Computed values

crystal; space group; case; functional; result
Ge₂SbTe₄(110) surface; C2/m, no. 12; 7.8 Å slab; HSE06 hybrid DFT; density of states within about 0.2 eV of the Fermi level 0.398 states/eV per atom
TaNbNi2Al4; Cm; -; DFT (PBEsol); lowest optical phonon at the zone centre (negative if imaginary) 69.91 cm⁻¹